At the r2SCAN+rVV10 level, xenotime O₄PTb shows a NAC-corrected ω_max at Γ of 1188 cm-1.
At the r2SCAN+D4 level, Ruddlesden-Popper O₄Sr₂Ti shows a NAC-corrected ω_max at Γ of 734 cm-1.
According to RPBE, BaFe₁₂O₁₉ in P6₃/mmc, hexagonal has a NAC-corrected ω_max at Γ of 590 cm-1.
At the revPBE+D3 level, altaite (PbTe) shows a NAC-corrected ω_max at Γ of 118 cm-1 and a LO(Γ) frequency of 118 cm-1. In experiments on it, the zone-centre LO phonon is 112 cm⁻¹.
According to DFT (PBE), galena (PbS) has a NAC-corrected ω_max at Γ of 204 cm-1 and a LO(Γ) frequency of 204 cm-1. In experiments on PbS (Fm-3m), the zone-centre LO phonon is 212 cm⁻¹ (NaCl type, 300 K).
At the DFT (PBEsol) level, wolframite-type MgWO4 in P2/c shows a NAC-corrected ω_max at Γ of 904 cm-1.
According to r2SCAN, harmonic, spinel Ga₂O₄Zn has a NAC-corrected ω_max at Γ of 709 cm-1.
According to r2SCAN0, delafossite CuGaO₂ in R-3m, rhombohedral has a NAC-corrected ω_max at Γ of 792 cm-1.
According to DFT (r2SCAN), 3C-CSi has a NAC-corrected ω_max at Γ of 976 cm-1 and a LO(Γ) frequency of 976 cm-1. Experimentally, it has a zone-centre LO phonon of 970 cm⁻¹ (β).
According to HSE06+D3, Ag₂MoO₄ in Fd-3m, cubic (remark: D3 may have made this false) has a NAC-corrected ω_max at Γ of 925 cm-1.
At the RPBE level, rocksalt CaO shows a NAC-corrected ω_max at Γ of 522 cm-1 and a LO(Γ) frequency of 522 cm-1. Measurements on it find a zone-centre LO phonon of 587 cm⁻¹ (NaCl type, infrared reflection analysis).
At the HSE06+D3 level, rocksalt CaSe in Fm-3m, cubic shows a NAC-corrected ω_max at Γ of 279 cm-1 and a LO(Γ) frequency of 279 cm-1. Experiment gives it a zone-centre LO phonon of 220 cm⁻¹.
According to BLYP, 1T-Se₂Ti in P-3m1, trigonal (remark: it relaxed far from the starting structure; the same as without the splitting, since it is a metal in BLYP) has a NAC-corrected ω_max at Γ of 267 cm-1.
At the r2SCAN+D4 level, K4Nb6O17 in Pna21 shows a NAC-corrected ω_max at Γ of 942 cm-1.
At the HSE06+D3 level, As₃Sn₄ in R-3m, rhombohedral (remark: the same as without the splitting, since it is a metal in HSE06+D3) shows a NAC-corrected ω_max at Γ of 181 cm-1.
According to DFT (PBE), monoclinic CuO (remark: the same as without the splitting, since it is a metal in PBE) has a NAC-corrected ω_max at Γ of 518 cm-1.
At the revPBE+D3 level, scheelite O₄SrW in I4₁/a, tetragonal shows a NAC-corrected ω_max at Γ of 905 cm-1.
At the optB88-vdW level, Ta4AlC3 in P63/mmc (remark: the same as without the splitting, since it is a metal in optB88-vdW) shows a NAC-corrected ω_max at Γ of 702 cm-1.
According to B3LYP, ZrS3 in P21/m (remark: it relaxed far from the starting structure) has a NAC-corrected ω_max at Γ of 536 cm-1.
At the HSEsol level, zinc-blende GaN in F-43m shows a NAC-corrected ω_max at Γ of 762 cm-1 and a LO(Γ) frequency of 762 cm-1. As measured, it has a zone-centre LO phonon of 92.1 meV (zinc blende, single crystal, 300 K).
According to HSEsol, ilmenite NiO₃Ti in R-3, rhombohedral has a NAC-corrected ω_max at Γ of 804 cm-1.
At the r2SCAN+U, with HSE06's ε∞ level, α-Cr₂O₃ shows a NAC-corrected ω_max at Γ of 751 cm-1.
According to HSE06+D3, wurtzite BeO has a NAC-corrected ω_max at Γ of 1142 cm-1. In experiments on it, the zone-centre LO phonon is 1085 cm⁻¹ (wurtzite, single crystal, A1).
According to HSEsol, CsCl-type CsBr in Pm-3m has a NAC-corrected ω_max at Γ of 111 cm-1 and a LO(Γ) frequency of 111 cm-1. When CsBr (Pm-3m) is measured, the zone-centre LO phonon is 112 cm⁻¹ (infrared reflectivity oscillator fit).
At the r2SCAN+rVV10 level, N₅Ta₃ in Cmcm, orthorhombic shows a NAC-corrected ω_max at Γ of 962 cm-1.
At the r2SCAN+rVV10 level, hausmannite (Mn₃O₄) (remark: with HSE06's ε∞) shows a NAC-corrected ω_max at Γ of 711 cm-1.
According to B3LYP, cryolite-type F₆K₃Y in P2₁/c, monoclinic has a NAC-corrected ω_max at Γ of 459 cm-1.
At the r2SCANh level, 1T-PtS₂ shows a NAC-corrected ω_max at Γ of 347 cm-1.
At the DFT-LDA level, orthorhombic YFeO3 in Pnma (remark: the same as without the splitting, since it is a metal in LDA) shows a NAC-corrected ω_max at Γ of 632 cm-1.
According to HSEsol, B1 FK has a NAC-corrected ω_max at Γ of 325 cm-1 and a LO(Γ) frequency of 325 cm-1. When it is measured, the zone-centre LO phonon is 326 cm⁻¹ (cubic).
According to PBE0, HLi in Fm-3m, cubic has a NAC-corrected ω_max at Γ of 1130 cm-1 and a LO(Γ) frequency of 1130 cm-1. Experimentally, it has a zone-centre LO phonon of 1109 cm⁻¹ (7Li isotope, infrared reflectivity).
According to HSE06+D3, chalcopyrite CuInS₂ has a NAC-corrected ω_max at Γ of 366 cm-1.